Calculated properties

Crystal	Space group	Case	experimental value	Method	Remark	Result
NaNbSeS	P-6m2	-	-	HSE06@PBE	-	calculated band-gap energy 0.99 eV
Pb3GeSSe2Te	-	nanosheet	-	GGA-PBEsol	-	hole effective mass (harmonic mean over directions) 0.186 m₀
Ba2TiSnO6	P4/mmm	-	-	GGA-PBEsol	without LO-TO splitting	top zone-centre optical mode 687 1/cm
BaAl2HfO6	R3	-	-	GGA-PBEsol	-	electron band mass 0.40 m₀
β-Si3N4	P63/m, no. 176	uniaxially strained by +2% along [0001]	unstrained Si3N4 (P63/m): static permittivity = 7.9 (ceramic, hot-pressed, at 10 GHz)	GGA-PBEsol	-	static ε_r 8.3
ordered Zr0.8Hf0.2Se2	Immm, no. 71	-	-	r2SCAN+D3(BJ)	doubtful: it includes the strain energy of another functional's geometry	enthalpy of formation -1.21 eV/atom
VCl3	R-3, no. 148	-	-	rev-vdW-DF2	-	largest atomic spin magnetic moment 1.846 μ_B
InGa4As5	R3m	-	-	PET-OMat-S (machine-learned potential)	-	lowest optical phonon frequency at Γ (imaginary shown as negative) 35.24 1/cm